First-principles data

DFT-r2SCAN gives KBH4 in P42/nmc an average E_des (full H2 desorption) of 1.32 eV per molecule and a relative mass loss Δm/m_0 on full H2 removal of 7.47 %. DFT-r2SCAN gives the potassium magnesium aluminum hydride KMgAlH6 in I4/mmm (species: H2, start: crystal) (remark: the crystal is unstable) an average E_des (full H2 desorption) of 0.62 eV per molecule.